DFT results

crystal  symmetry  case  functional  remark  result
ordered In$_{0.25}$Al$_{0.75}$P$_{0.5}$Sb$_{0.5}$  P$\bar{4}$m2  -  PBEsol  without LO-TO splitting  highest Γ-point phonon frequency 381 1/cm
LuGeNO$_{2}$  Imma  with the lattice vectors of LaGeNO$_{2}$  PBEsol  -  calculated electronic band gap 0.9 eV
gold silver chloride (AuAgCl$_{6}$)  R$\bar{3}$  -1% biaxial strain parallel to (0001)  PBEsol  -  volume 23 Å3/atom
Ni3Al2Si  P4/mmm  -  BEEF-vdW  -  volume 12 Å3/atom
MgGePAs  I2$_{1}$2$_{1}$2$_{1}$  -  TASK  -  conduction-band effective mass 0.45 m₀
calcium germanide (CaGe)  Cmcm  (001) plane strained biaxially by +3%, remaining dimensions unchanged  HSE06  doubtful  ⟨v$_{F}$⟩ 4.096 10⁵ m/s
intermetallic Ti$_{4}$RuPd  P4/mmm  -  PET-MAD-S 1.6 (machine-learned potential)  -  lowest zone-centre optic mode frequency (negative when imaginary) 101.5 1/cm
RbBaAgVSe4  I-4  -  vdW-DF-cx  -  DOS within ~0.2 eV of E$_{F}$ 0.453 states/eV per atom; spin polarization near E$_{F}$ 99.96 %; maximum site-projected spin moment 1.031 μB
RbCO$_{3}$  R$\bar{3}$c  -  LDA  doubtful: the average over energy may be far from the value at the Fermi level itself, and can even change the other way  DOS within ~0.2 eV of E$_{F}$ 1.099 states/eV per atom
intermetallic Zr$_{2}$TaIr  P4$_{2}$/mmc  -  r2SCAN  -  basal-plane resistivity due to electron-phonon scattering at room temperature 74.29 μΩ cm; phonon-limited electrical resistivity ρ$_{c}$ at room temperature 87.96 μΩ cm; e-ph coupling constant 1.029; mean free path l$_{e}$ of conduction electrons at room temperature 1.732 nm
sodium lithium aluminum iodide (Na$_{2}$LiAlI$_{4}$)  I4/mmm  -  PBEsol  -  formation energy from the elements -1.1 eV atom⁻¹
intermetallic YPdCu$_{2}$  Fm$\bar{3}$m  -  SCAN+rVV10  doubtful: the cell and its end members may not have kept one structure  mixing enthalpy with respect to Pm$\bar{3}$m PdCu and Pm$\bar{3}$m YCu -120.2 meV/atom